Computed values

PBEsol run on Ta₂NbWO₈ in P1̄ (remark: doubtful: the cell and its end members may not have kept one structure) finished: energy relative to the composition-weighted average of Nb₃WO₈ and Ta₃WO₈ in their C2/m forms = -5.619 meV/atom